According to DFT (r2SCAN), a neutral In-on-Al antisite in In2AlP2Sb (space group Imm2) (30-atom cell, from the pure elements) has a formation energy of 0.3 eV.
According to DFT-PBE, a thin film exposing the (001) face of GaAl2 (film thickness ~9 Å, {111}-oriented with respect to the parent cubic axes, Sn in place of the outermost Al) has a density of states within about 0.2 eV of the Fermi level of 0.514 states/eV per atom.
At the vdW-DF-cx level, the (11-20) surface of ScAlN2 (space group R3m) (8.1 Å film) (remark: doubtful: it includes the strain energy of another functional's geometry) shows a surface energy of 1.8 J/m².
At the DFT (r2SCAN) level, the (1 0 0) surface plane of WRuO4 (space group Cmmm) (10.2 Å slab) shows a surface energy of 1.8 J/m².
According to HSE06@PBE, the (1 1 0) surface plane of Sr2InPO6 (space group Fm-3m) (5.4 Å slab) has an electron affinity of 2.3 eV.
According to PET-OMat-S (machine-learned potential), Y substituting for Cd in CdZnO2 (space group P3m1) (1 in 9) has a substitution energy of -5.3 eV.
According to DFT (r2SCAN), a (0001) film of Mn3Ir (about 8 Å thick) has a density of states within about 0.2 eV of the Fermi level of 1.151 states/eV per atom.
At the DFT-PBEsol level, Fe5Co4Ni (space group P4/mmm) shows a lattice constant a of 2.800 Å, a lattice constant c of 14.03 Å, a density of 8.658 g/cm³, a mean distance to the nearest neighbour of 2.423 Å and a shortest distance between two atoms of 2.415 Å.